First-principles data

| Formula | System | Theory | Remark | Result |
|---|---|---|---|---|
| AlEt3 adsorbed on bare β-Si3N4(0001) | coverage 0.67 per nm², reacted: split into Al (on N) and 3 × C2H5 (on Si), 3 Al-C bonds opened | HSE06-D3//r2SCAN+rVV10 | not checked against measurements; counts from the monomer, though the vapour can be largely dimers; the surface is metastable, as it has a lower form; other products may be lower | reactive adsorption energy from the gas (negative if exothermic) -8.80 eV |
| the reaction cod* + O* → cyclo[CH2CH2CHCHCH2CHCHCH]* + OH* on Ir(100) | cod: 1,5-cyclooctadiene | rev-vdW-DF2 | this method missed its lab check | activation barrier from the separately adsorbed reactants 0.99 eV |
| gaseous LaCp2(SH) | name: bis(cyclopentadienyl)(sulfanyl)lanthanum | G0W0@ωB97X-D3(BJ)//ωB97X-D3(BJ) | not checked against measurements | binding energy of occupied level 1 (counted from the highest, with levels of like energy grouped) 8.5 eV; binding energy of occupied level 2 (counted from the highest, with levels of like energy grouped) 8.7 eV; binding energy of occupied level 3 (counted from the highest, with levels of like energy grouped) 8.8 eV; binding energy of occupied level 4 (counted from the highest, with levels of like energy grouped) 9.1 eV; binding energy of occupied level 5 (counted from the highest, with levels of like energy grouped) 9.3 eV; binding energy of occupied level 6 (counted from the highest, with levels of like energy grouped) 12.4 eV |
| amorphous In-Ga-Zn oxide (In:Ga:Zn = 2:3:1) | O atom (bonded to 1 In and 2 Ga; 2.51 Å from the defect) at an O vacancy holding one H (charge -1; as H on metal; the missing O was bonded to 1 In and 2 Ga; nearest metals In at 1.8 Å, Ga at 1.8 Å, Ga at 2.4 Å, Zn at 2.8 Å and In at 2.9 Å) | HSE06 on r2SCAN geometries | such values missed their lab check; a learned potential made the glass; metals trap two of the electrons, and in HSE06 such forms are almost never as stable as charge +1 | quadrupole coupling C_Q of ¹⁷O 4.70 MHz |
| bcc Mo Σ19 (116)[1-10] symmetric tilt grain boundary containing Pd | substituted for Mo where the boundary is most open, one solute atom per 0.61 nm² of grain boundary | DFT-r2SCAN | this method missed its lab check | segregation energy from a substitutional site in bulk Mo (negative if bound) -1.04 eV |
| amorphous In-Ga oxide (In:Ga = 1:2) | O atom (bonded to 1 In and 2 Ga; 3.60 Å from the defect) at an O vacancy (charge 0; the missing O was bonded to 2 In and 2 Ga; nearest metals In at 1.8 Å, Ga at 2.1 Å, Ga at 2.1 Å, In at 2.6 Å and Ga at 3.3 Å) | HSE06 on r2SCAN geometries | such values missed their lab check; a learned potential made the glass | quadrupole coupling C_Q of ¹⁷O 5.22 MHz |
| a 2-atom Au cluster on α-cristobalite SiO2(101) with 2.4 OSiMe3 and 2.4 OH per nm² | lowest heaped or upright form | r2SCAN+rVV10 | may include a change of the surface itself; an atom lies within the surface | shortest Au-Au distance within the cluster 2.48 Å; shortest distance to a surface O atom 2.21 Å; net Bader charge on the cluster -0.02 e; net Hirshfeld spin moment on the cluster 0.0 μB; adhesion energy against the free cluster frozen in this shape (positive if bound) 1.38 eV |
| Ba/Ta co-substituted Pca2₁ HfO2 (Ba on 6.25% of cation sites, Ta on 12.5% of cation sites) | zero external stress, one special quasi-random Hf26Ta4Ba2O64 cell, domain-wall-free switching with interchange of the spacer and polar layers | DFT (LDA) | not checked against measurements | energy of the reversed state relative to the start, with the dopants left in place -0.6 meV per formula unit; spontaneous polarization (half the charge switched along c) 52.3 μC/cm² |
| wurtzite BeO with Zn on 33.3% of the cation sites | stress-free, one quasi-random Be32Zn16O48 cell, lowest unconstrained path found for polarization reversal in 48 formula units | DFT (LDA) | not checked against measurements | switching barrier 46.3 meV per formula unit |
| the reaction CH3OH* → CH3O* + H* on Ru(10-15) precovered with 1.8 (EtCp) per nm² | 1.69 nm² cell | rev-vdW-DF2 | - | O-H distance in the transition state (breaking bond) 1.36 Å; magnitude of the transition state's imaginary frequency (rigid slab) 1039 cm-1; net Bader charge on the adsorbate in the transition state -0.36 e; zero-point correction to the forward barrier -0.20 eV |
| amorphous In-Ga oxide (In:Ga = 1:5) | O atom (bonded to 3 Ga; 2.91 Å from the defect) at an O vacancy holding one H (charge +1; as H on metal; the missing O was bonded to 1 In and 2 Ga; nearest metals Ga at 1.6 Å, Ga at 2.0 Å, In at 2.5 Å, Ga at 3.3 Å and Ga at 3.6 Å) | DFT-r2SCAN | not checked against measurements; a learned potential made the glass; without the cell's charged background, about 0.2 eV higher per unit of positive charge; with the core hole its sign may differ | initial-state O 1s binding-energy shift (relative to its element's mean in the defect-free film) -0.34 eV; initial-state O 1s binding-energy shift (relative to the same atom without the defect) 0.11 eV |
| initially unpassivated ZrN(100) with fluorine adsorbed to an areal density of 1.2 atoms/nm² | reaction 1/2 F2(g) → F(surface), in-plane supercell area: 0.84 nm2 | RPBE//r2SCAN+rVV10 | not checked against measurements | mean reaction energy (from zero up to this coverage) -4.74 eV |
| In-Ga-Zn oxide (amorphous, 1:4:1 metal atomic ratio) | Zn atom (bonded to 5 O; 3.09 Å from the defect) at an O vacancy (charge 0; the missing O was bonded to 2 Ga; nearest metals Ga at 1.7 Å, Ga at 1.7 Å, Zn at 2.7 Å, Ga at 2.9 Å and Zn at 3.1 Å) | HSE06 on r2SCAN geometries | such values missed their lab check; a learned potential made the glass; the sign means little, as η is near 1 | quadrupole coupling C_Q of ⁶⁷Zn -9.1 MHz |
| bare tetragonal SrTiO3(001), TiO2-ended | ordered monolayer of the alcohol C4H10O (R-OH → RO* + H*, R = butyl, H* on a surface anion), 4.95 × 10¹⁴ molecules/cm², 3 per cell | rev-vdW-DF2 | this kind of calculation missed its lab check; such tilts were far too large; protons moved, so the layer isn't quite the equation's product | mean tilt of the tails from the surface normal 33.7 degrees |
| In-Ga-Zn oxide (amorphous, 2:1:3 metal atomic ratio) | Zn atom (bonded to 4 O at 1.92 to 2.04 Å), defect-free quenched configuration #7 | LAK on r2SCAN geometries | such values missed their lab check; a learned potential made the glass | quadrupole coupling C_Q of ⁶⁷Zn 19.8 MHz |
| gallium nitride (GaN) | Al-for-Ga substitution paired with a Si-for-Ga substitution (Al_Ga–Si_Ga), charge +1, atom: N with 1 Si at 1.79 Å, 1 Al at 1.95 Å and 2 Ga at 2.02 Å, 1.8 Å from the defect | PBEsol ΔSCF on r2SCAN geometries | such values missed their lab check | core-level N 1s binding-energy shift (relative to the perfect crystal) 0.79 eV |